Computed values

compound	system	method	remark	core-level Hf 4f7/2 binding-energy shift (relative to the substrate's own line) [eV]	initial-state part of the Hf 4f7/2 shift (relative to the substrate's own line) [eV]	final-state (screening) part of the Hf 4f7/2 shift (relative to the substrate's own line) [eV]
hydroxylated monoclinic HfO2(-111), with 2.3 terminal OH, 2.3 bridging OH and 2.3 H2O per nm²	surface Hf atom (bonded to 6 O; 2.3 Å below the adsorbate-free surface's top heavy atom) beside intact adsorbed Hf(NEtMe)4, coverage 0.76 per nm²	r2SCAN ΔSCF on r2SCAN+rVV10 geometries	its lab check passed, but had no case like this; at best metastable, as a reacted form is lower; a bond of the surface opens; less sure for a transition metal in a compound	0.02	0.00	0.02